Calculated properties

compound; symmetry; theory; reflectance (450 nm) [%]; reflectance (550 nm) [%]; reflectance (633 nm) [%]; reflectance (650 nm) [%]
Pt12InSn3; P4/mmm, tetragonal; r2SCAN meta-GGA; 60; 65; 63; 63
YNi6Zn6; Immm, orthorhombic; r2SCAN meta-GGA; 53; 62; 66; 66
Y2Ni3Al9; Cmcm, orthorhombic; r2SCAN meta-GGA; 56; 58; 57; 56
Ni5RuGa6; Cmmm; r2SCAN meta-GGA; 42; 44; 50; 50
YNi2In2; P4/nmm, tetragonal; r2SCAN meta-GGA; 44; 49; 60; 61
TiW; P2_1/m, monoclinic; r2SCAN meta-GGA; 50; 51; 52; 53
Sc6Pd5Ge; Immm, orthorhombic; r2SCAN meta-GGA; 27; 36; 52; 55
SrPtZnGa; R3m, rhombohedral; r2SCAN meta-GGA; 46; 66; 69; 69
La4Mg3Co; P4/mmm, tetragonal; r2SCAN meta-GGA; 57; 56; 58; 58
MgIr6P4; P-6m2, hexagonal; r2SCAN meta-GGA; 45; 48; 42; 41
Ca2SbS; R-3m; r2SCAN+rVV10; 16; 31; 53; 54
V2WOs; Fm-3m, cubic; r2SCAN meta-GGA; 58; 59; 57; 57